Simulation summary

At the PBEsol level, Ga₂In₈AsP₃Sb₆ (No. 6) shows an energy of mixing from GaIn4As2Sb3 and GaIn4P2Sb3 in the R3m structure of 0.258 meV/atom.

At the HSE06 level, Ga2In8As3PSb6 (Pm) (remark: doubtful: it includes the strain energy of another functional's geometry) shows an energy of mixing from GaIn4As2Sb3 and GaIn4P2Sb3 in the R3m structure of 0.442 meV/atom.